Calculations on MoF6 adsorbed on Mo(110) with a precoverage of 10.7 NH nm⁻² (slab area 1.12 × 10⁻¹⁴ cm² per cell) with rev-vdW-DF2 yield a nearest-neighbour F_ads–Mo_surf distance of 2.25 Å and a d_max(Mo-F) within the adsorbate of 2.03 Å.

Calculations on the gas-phase silylation BCl3 + SiHCl3 → BCl2SiCl3 + HCl with CCSD(T)//ωB97X-D3(BJ) (remark: not checked against measurements) yield an enthalpy of reaction at 298 K of 86.3 kJ mol⁻¹.

With rev-vdW-DF2, we obtain for atomic N adsorbed on Si-terminated hexagonal MoSi2(10-11) a nearest-neighbour N_ads–Si_surf distance of 1.77 Å and a nearest-neighbour N_ads–Mo_surf distance of 2.11 Å.

Calculations on the reactant complex of the gas-phase reaction HfCpCl3 + B(OH)(OSiH3)2 → Hf(OB(OSiH3)2)CpCl2 + HCl (singlet; second reactant: a molecular model of boron's hydroxyl; surface modeled: silica) with ωB97M-V//ωB97X-D3(BJ) (remark: not checked against measurements) yield a H(298 K) − ΣH(free reactants, 298 K) of -40.6 kJ mol⁻¹.

With HSE06 hybrid DFT, we obtain for C on Si's site next to interstitial O in alpha-quartz SiO2 in P3221 (charge +1, spin 1/2, about C1 symmetry, nucleus: Si with 4 O at 1.60 to 1.61 Å, 3.51 Å from the atom with the most spin) (remark: the isotropic part lacks core polarization) an isotropic hyperfine constant a(²⁹Si) of 0.28 MHz and a ²⁹Si dipolar hyperfine coupling T (A∥ = a_iso + 2T) of -0.33 MHz.

With DFT-LDA, we obtain for wurtzite AlN with La on 33.3% of the cation sites ((0001) film at +2% biaxial strain, one quasi-random Al32La16N48 cell) (remark: the same calculation in r2SCAN+rVV10 missed its lab check) an electromechanical coupling factor kt² of 6.1 %.

With r2SCAN+rVV10, we obtain for N2 on the hydroxylated (111) surface of cubic bixbyite Y2O3, 3.1 bridging OH nm⁻² (non-dissociative adsorption, θ = 0.52 nm⁻²) a total Bader charge summed over the adsorbate atoms, net of nuclear charge of -0.03 e and a change in vacuum level on adsorption of -0.02 eV.

With r2SCAN+rVV10, we obtain for polar orthorhombic (Pca21) ZrO2 with Ce on 6.25% of the cation sites (clamped to the polar phase's (111) plane at -1% biaxial strain, in its own lowest orientation, one quasi-random Zr30Ce2O64 cell) an average Bader charge of Ce of 2.41 e, an average Bader charge of Zr of 2.69 e and an average Bader charge of O of -1.34 e.

With DFT (PBEsol), we obtain for the band of the Ge-Cl stretch of Cl bonded to Ge (one mode per cell) at the reacting site after the step SiH2Cl2(g) → SiH2Cl* + Cl* (at neighbouring atoms of two dimers in one row (bare Ge and bare Ge)) on otherwise H-covered Si(001)-2×1 (2.4 nm² cell) (remark: not checked against measurements; the product may have lower forms) a per-cell infrared absorption intensity for light polarized normal to the surface of 11 km/mol.

With LAK on r2SCAN geometries, we obtain for an O vacancy (charge +1; the missing O was bonded to 1 Ga and 2 Zn; nearest metals Ga at 1.9 Å, Zn at 2.2 Å, Zn at 2.3 Å, Zn at 3.3 Å and Zn at 3.4 Å) in amorphous Ga-Zn oxide (Ga:Zn = 1:2) (remark: not checked against measurements; a learned potential made the glass; this form is never the stable one in HSE06) an rms width of the whole ESR spectrum from In, Ga and H hyperfine coupling of 56.2 mT, an RMS field spread σB of the whole In, Ga and H EPR hyperfine pattern about its center of gravity (largest single-nucleus contribution excluded) of 1.8 mT and a spin participation ratio (as a fraction of a cell of about 160 atoms) of 0.049.

With ωB97M-V//ωB97X-D3(BJ), we obtain for gas-phase F⁺ formation via e⁻ + CrF → Cr + F⁺ + 2e⁻ (remark: not checked against measurements) a thermochemical threshold Eth(0 K) of 22.40 eV.

Calculations on the reaction Ti(N(CH3)2)4(g) + Si2H6(g) → TiSi2(s) + 4 CH3NCH2(g) + 5 H2(g) with ωB97M-V with measured sublimation enthalpies and rev-vdW-DF2's formation energy of the solid (remark: this method missed its lab check) yield a ΔH_rxn(298 K) of 3.16 eV.

Calculations on a Ga atom (neighbours O at 1.86, 1.86, 1.89 and 1.98 Å; nearest metal Ga at 2.98 Å; 2.1 Å from the defect) at an O vacancy (charge +1; the missing O was bonded to 1 In and 2 Ga; nearest metals In at 2.1 Å, Ga at 2.1 Å, Ga at 2.8 Å, Ga at 3.2 Å and Ga at 3.3 Å) in amorphous In-Ga-Zn oxide (In:Ga:Zn = 1:3:2) with LAK on r2SCAN geometries (remark: a learned potential made the glass; it may ionize in a larger cell; this form is never the stable one in HSE06) yield a l = 0 component of the spin population in the atom's PAW augmentation sphere of 0.009 electrons, a p-electron spin moment of the atom within its PAW sphere of 0.006 electrons and a l = 2 spin population in the atom's PAW augmentation sphere of 0.008 electrons.

With PBE0-D3(BJ)//ωB97X-D3(BJ), we obtain for the gas-phase dissociative electron attachment e⁻ + Hf(NMe2)3(OiPr) → Hf(NMe2)3⁻ + OiPr (remark: not checked against measurements) a thermochemical threshold Eth(0 K) of 5.06 eV.

With scalar-relativistic r2SCAN, we obtain for an isolated pair of neutral Te and Bi atoms (lowest electronic state found, relative to the separate atoms) (remark: not checked against measurements) an energy relative to the separated atoms at R = 0.9 Å of 605.0 eV, an energy relative to the separated atoms at R = 1 Å of 385.1 eV and an energy relative to the separated atoms at R = 1.1 Å of 247.8 eV.

With ωB97M-V//ωB97X-D3(BJ), we obtain for gaseous GaCl2(OPh) (name: dichloro(phenoxo)gallium) a carbon 2p content of the orbital vacated by vertical electron removal of 81 %, an oxygen 2p content of the orbital vacated by vertical electron removal of 15 % and an RMS radius of the orbital vacated by vertical ionization of 2.0 Å.

Calculations on perovskite SrTiO3 with 3 Ba for Sr in 4 formula units (lowest arrangement found, (111) film at +2% biaxial strain, space group Pm, pseudocubic axes a ≤ b ≤ c) with DFT-LDA (remark: the same calculation in PBEsol on the r2SCAN+rVV10 structure missed its lab check; for one orientation of the dopants) yield an optical dielectric constant along the a axis of 5.95, a high-frequency dielectric constant along b of 5.97 and an ε^∞_cc of 5.97.

With ωB97M-V/SMD//B3LYP-D4, we obtain for the reaction in water with reactants H3PO4 and SiH(SiH3)3 and products Si(SiH3)3(OP(O)(OH)2) and H2 (undissociated solutes at 1 mol L⁻¹ in pure water, no explicit solvent molecules) (remark: checked against only a few measurements) a Gibbs free energy of reaction at 25 °C of -34.2 kJ mol⁻¹ and a ΔE_rxn (electronic) of -41.8 kJ mol⁻¹.

Calculations on thermal ALD of CuAl2 on Al-terminated θ-CuAl2(001) from Cu(hfac)(vtms), then AlH(CH3)2 (doses: 10 Pa for 2 s then 100 Pa for 10 s, with 5 s purges, hfac: hexafluoroacetylacetonate, vtms: vinyltrimethylsilane, SiC5H12) with a mean-field microkinetic model on optB88-vdW//rev-vdW-DF2 (worse than guessing on published processes) (remark: this model missed its lab check; the model has no sink for the precursor's carbon, so any that stays limits growth; some by-products' volatility is assumed; saturation is unsure, as dense layers rebuild the surface; no growth of CuAl2, with solid Al2O3 favoured; that may be false, as this functional puts deposition too far uphill; the co-reactant alone keeps depositing its own metal) yield a net number of Al atoms deposited per unit area per cycle at 100 °C of 0.00 atoms/nm² and a net number of Cu atoms deposited per unit area per cycle at 100 °C of 0.00 atoms/nm².

Calculations on a single gas-phase pair of neutral Ti and Br atoms (lowest-lying electronic state obtained) with scalar-relativistic r2SCAN yield a highest occupied one-electron energy level at an internuclear separation of 1.2 Å of -3.13 eV, a highest occupied one-electron energy level at an internuclear separation of 1.3 Å of -3.82 eV, a highest occupied one-electron energy level at an internuclear separation of 1.4 Å of -3.55 eV, a highest occupied one-electron energy level at an internuclear separation of 1.5 Å of -3.52 eV, a highest occupied one-electron energy level at an internuclear separation of 1.6 Å of -3.59 eV and a highest occupied one-electron energy level at an internuclear separation of 1.8 Å of -3.70 eV.

With LDA on r2SCAN+rVV10 geometries, we obtain for a free-standing (-111) film of 5 cation layers cut from monoclinic (P21/c) ZrO2 (with 3 H2O taken up on each face per 44 Å² cell) (remark: not checked against measurements; sensitive to the arrangement of H) an absolute electrostatic potential energy difference between the vacuum regions on either side of the slab of 0.00 eV.

With transition-state theory on PBE0-D3(BJ), we obtain for the gas-phase reaction AsEt3 + NH3 → AsEt2(NH2) + C2H6 (remark: not checked against measurements; the barrier from the reactants' complex may be much higher) a log10 of the pseudo-first-order rate coefficient (s⁻¹) at 200 °C under 100 Pa of the co-reactant of -25.0, a log10 of the pseudo-first-order rate coefficient (s⁻¹) at 300 °C under 100 Pa of the co-reactant of -20.1 and a log10 of the pseudo-first-order rate coefficient (s⁻¹) at 400 °C under 100 Pa of the co-reactant of -16.7.

With r2SCAN meta-GGA, we obtain for fluorine incorporated in place of oxygen in an amorphous In-Zn-O network (In-to-Zn ratio of 1 to 3) (EF = EC, relative to ½F2 and ½O2, O site bonded in the pristine host to Zn at 1.96, 1.96 and 1.99 Å and In at 2.18 Å) (remark: a learned potential made the glass; not checked against measurements; one site in one model; may include the glass's own relaxation; in a larger cell the conduction band may take its electrons) an E_form, charge state -1 of 2.06 eV.

Calculations on Hf(NEtMe)4 adsorbed on bare β-Ga2O3(010) (non-dissociative adsorption, θ = 0.49 nm⁻²) with r2SCAN+rVV10 (remark: partly dissociated, with a bond stretched by over 18%; the surface is metastable, as it has a lower form; a bond of the surface opens) yield a total Bader charge summed over the adsorbate atoms, net of nuclear charge of 0.45 e and a change in vacuum level on adsorption of -1.18 eV.